First-principles data

| compound | space group | system | functional | remark | result |
|---|---|---|---|---|---|
| Ga4NPAs2 | Pmm2 | C substituting for N, 1 in 4 | GGA-PBEsol | - | density of states within about 0.4 eV of the Fermi level 0.183 states/eV per atom |
| RuW5Ta6 | #71 | - | r²SCAN | - | density of states within about 0.4 eV of the Fermi level 0.549 states/eV per atom |
| Au7Ni | #225 | palladium dopant on a gold site (Pd_Au) (next to 10 Au and 2 Ni), site fraction 1/28 | HSE | doubtful | density of states within about 0.4 eV of the Fermi level 0.297 states/eV per atom |
| Ba3Pt7Sn2 | C2/m | neutral Pt vacancy (6-fold site), 36-atom cell | HSE | - | density of states within about 0.4 eV of the Fermi level 0.338 states/eV per atom |
| Al4Fe3 | #139 | - | HSE | - | density of states within about 0.4 eV of the Fermi level 0.304 states/eV per atom; spin polarisation near the Fermi level -2.79 %; largest spin moment on one atom 2.659 μB |
| Sn3NbS8 | #10 | - | r2SCAN+D3(BJ) | - | density of states within about 0.4 eV of the Fermi level 0.197 states/eV per atom |
| Pt4NiCo3Se16 | #1 | - | SOGGA | - | density of states within about 0.4 eV of the Fermi level 0.375 states/eV per atom |
| Pd5Ti3 | #123 | germanium dopant on a titanium site (Ge_Ti) (next to 10 Pd and 4 Ti), site fraction 1/12 | r²SCAN | - | density of states within about 0.4 eV of the Fermi level 0.749 states/eV per atom |
| Ta7Cu6 | R-3m | Zr substituting for Ta (12-fold site), 1 in 28 | HSE | - | density of states within about 0.4 eV of the Fermi level 0.548 states/eV per atom |
| In9Y2Ca | #123 | magnesium dopant on an indium site (Mg_In) (site 1 of 4), site fraction 1/18 | GGA-PBEsol | - | density of states within about 0.4 eV of the Fermi level 0.421 states/eV per atom |
| 1T-PtSe2 | - | neutral platinum self-interstitial (Pt_i), 27 atoms/cell | OFR2 | - | density of states within about 0.4 eV of the Fermi level 0.343 states/eV per atom |
| Ta4NbVN6 | P-6 | neutral V-on-Ta antisite (site 1 of 3), 36-atom cell | r2SCAN+SOC | - | density of states within about 0.4 eV of the Fermi level 0.178 states/eV per atom |